Simulation summary

[r2SCAN] ScTi2B2N2 (space group P-3m1): resistivity at 300 K of a square wire 8 nm wide in r2SCAN, with any correction for spin-orbit coupling = 31.1 μΩ cm, Drude lifetime of the electrons at 300 K in r2SCAN, with any correction for spin-orbit coupling = 14.9 fs, phonon-limited resistivity at 77 K by Ziman's formula = 1.06 μΩ cm, plasma energy in r2SCAN, with any correction for spin-orbit coupling = 3.67 eV, rise of the phonon-limited resistivity with temperature at 300 K in r2SCAN, with any correction for spin-orbit coupling = 0.497 % per K, ratio of the highest to the lowest resistivity by direction in r2SCAN, with any correction for spin-orbit coupling = 5.93
[r2SCAN] Ca3MgAg3 (space group Cmcm), spin-orbit: if heavy: resistivity at 300 K of a square wire 8 nm wide in r2SCAN, with any correction for spin-orbit coupling = 25.0 μΩ cm
[r2SCAN] Mg2BeSiB2C2 (space group P3m1), spin-orbit: if heavy: resistivity at 300 K of a square wire 8 nm wide in r2SCAN, with any correction for spin-orbit coupling = 85.0 μΩ cm
[r2SCAN] Na2LiMg2In3 (space group P-4m2), spin-orbit: if heavy: resistivity at 300 K of a square wire 8 nm wide in r2SCAN, with any correction for spin-orbit coupling = 75.5 μΩ cm
[r2SCAN] LiTi6C5O2 (space group R3m): resistivity at 300 K of a square wire 8 nm wide in r2SCAN, with any correction for spin-orbit coupling = 40.8 μΩ cm, Drude lifetime of the electrons at 300 K in r2SCAN, with any correction for spin-orbit coupling = 17.5 fs, phonon-limited resistivity at 77 K by Ziman's formula in r2SCAN, with any correction for spin-orbit coupling = 1.57 μΩ cm, plasma energy in r2SCAN, with any correction for spin-orbit coupling = 2.78 eV, rise of the phonon-limited resistivity with temperature at 300 K = 0.516 % per K, ratio of the highest to the lowest resistivity by direction in r2SCAN, with any correction for spin-orbit coupling = 628.01
[r2SCAN] Y3SiSe2 (space group Immm), spin-orbit: if heavy: resistivity at 300 K of a square wire 8 nm wide in r2SCAN, with any correction for spin-orbit coupling = 31.8 μΩ cm
[r2SCAN] MgAg3 (space group P4/mmm), spin-orbit: if heavy: resistivity at 300 K of a square wire 8 nm wide in r2SCAN, with any correction for spin-orbit coupling = 12.6 μΩ cm
[r2SCAN] Nb2Zn3Al3 (space group Pmmm), spin-orbit: if heavy: resistivity at 300 K of a square wire 8 nm wide in r2SCAN, with any correction for spin-orbit coupling = 31.5 μΩ cm
[r2SCAN] Sc2BeSi3 (space group P6/mmm), spin-orbit: if heavy: resistivity at 300 K of a square wire 8 nm wide in r2SCAN, with any correction for spin-orbit coupling = 46.7 μΩ cm, product of density and phonon-limited resistivity at 300 K = 67.5 μΩ cm g/cm³
[r2SCAN] ZrCuSiAs (space group P4/nmm), spin-orbit: if heavy: resistivity at 300 K of a square wire 8 nm wide in r2SCAN, with any correction for spin-orbit coupling = 47.6 μΩ cm
[r2SCAN] Na11Ca2Sc2As3 (space group P-3m1), spin-orbit: if heavy: resistivity at 300 K of a square wire 8 nm wide in r2SCAN, with any correction for spin-orbit coupling = 17.2 μΩ cm
[r2SCAN] BeB7P8 (space group F-43m), spin-orbit: if heavy: resistivity at 300 K of a square wire 8 nm wide in r2SCAN, with any correction for spin-orbit coupling = 60.4 μΩ cm, product of density and phonon-limited resistivity at 300 K = 83.6 μΩ cm g/cm³
[r2SCAN] Sc2MgB6 (space group Pmma): resistivity at 300 K of a square wire 8 nm wide in r2SCAN, with any correction for spin-orbit coupling = 19.1 μΩ cm, Drude lifetime of the electrons at 300 K in r2SCAN, with any correction for spin-orbit coupling = 16.8 fs, phonon-limited resistivity at 77 K by Ziman's formula in r2SCAN, with any correction for spin-orbit coupling = 0.43 μΩ cm, plasma energy in r2SCAN, with any correction for spin-orbit coupling = 4.07 eV, rise of the phonon-limited resistivity with temperature at 300 K = 0.573 % per K, ratio of the highest to the lowest resistivity by direction in r2SCAN, with any correction for spin-orbit coupling = 2.64
[r2SCAN] Ni3ZnGe2 (space group P6/mmm), spin-orbit: if heavy: resistivity at 300 K of a square wire 8 nm wide in r2SCAN, with any correction for spin-orbit coupling = 9.7 μΩ cm
[r2SCAN] Ti4C3N (space group R-3m): resistivity at 300 K of a square wire 8 nm wide in r2SCAN, with any correction for spin-orbit coupling = 30.3 μΩ cm, Drude lifetime of the electrons at 300 K in r2SCAN, with any correction for spin-orbit coupling = 18.1 fs, phonon-limited resistivity at 77 K by Ziman's formula in r2SCAN, with any correction for spin-orbit coupling = 0.58 μΩ cm, plasma energy in r2SCAN, with any correction for spin-orbit coupling = 4.42 eV, rise of the phonon-limited resistivity with temperature at 300 K in r2SCAN, with any correction for spin-orbit coupling = 0.522 % per K, ratio of the highest to the lowest resistivity by direction in r2SCAN, with any correction for spin-orbit coupling = 1.67
[r2SCAN] Ni2B (space group Fm-3m), spin-orbit: if heavy: resistivity at 300 K of a square wire 8 nm wide in r2SCAN, with any correction for spin-orbit coupling = 20.4 μΩ cm
[r2SCAN] V2C (space group Pbcn), spin-orbit: if heavy: resistivity at 300 K of a square wire 8 nm wide in r2SCAN, with any correction for spin-orbit coupling = 60.6 μΩ cm
[r2SCAN] Nb4C3 (space group R-3m), spin-orbit: if heavy: resistivity at 300 K of a square wire 8 nm wide in r2SCAN, with any correction for spin-orbit coupling = 43.7 μΩ cm
[r2SCAN] CaLa2Si2S2 (space group R-3m), spin-orbit: if heavy: resistivity at 300 K of a square wire 8 nm wide in r2SCAN, with any correction for spin-orbit coupling = 35.0 μΩ cm
[r2SCAN] LiNiGa (space group P-3m1), spin-orbit: if heavy: resistivity at 300 K of a square wire 8 nm wide in r2SCAN, with any correction for spin-orbit coupling = 17.3 μΩ cm
[r2SCAN] MgTi4N4 (space group I4/mmm), spin-orbit: if heavy: resistivity at 300 K of a square wire 8 nm wide in r2SCAN, with any correction for spin-orbit coupling = 26.6 μΩ cm
[r2SCAN] zirconium nitride (space group P63/mmc), spin-orbit: if heavy: resistivity at 300 K of a square wire 8 nm wide in r2SCAN, with any correction for spin-orbit coupling = 35.8 μΩ cm
[r2SCAN] Sc3TiB8 (space group P6/mmm), spin-orbit: if heavy: resistivity at 300 K of a square wire 8 nm wide in r2SCAN, with any correction for spin-orbit coupling = 21.2 μΩ cm
[r2SCAN] AlB2-type niobium diboride (space group P6/mmm), spin-orbit: if heavy: resistivity at 300 K of a square wire 8 nm wide in r2SCAN, with any correction for spin-orbit coupling = 17.4 μΩ cm